rev-vdW-DF2 gives Ge in place of one Al atom 5.5 Å below the Al-terminated γ-TiAl(110) surface (indices of the four-atom cell) a Δz of Ge from the topmost clean-surface atoms (positive outward) of -5.55 Å, an off-site displacement of Ge of 0.00 Å, a d_min(Ge–Al) of 2.81 Å, a d_min(Ge–Ti) of 2.81 Å, a Bader charge on Ge of -1.52 e and a max. host atom displacement of 0.03 Å. rev-vdW-DF2 gives Ge in place of one Si atom 2.8 Å below the Si/Ti-terminated C54-TiSi2(131) surface (axes a < b < c) a Δz of Ge from the topmost clean-surface atoms (positive outward) of -2.82 Å, an off-site displacement of Ge of 0.01 Å, a d_min(Ge–Si) of 2.55 Å, a d_min(Ge–Ti) of 2.57 Å, a Bader charge on Ge of -0.59 e and a max. host atom displacement of 0.09 Å.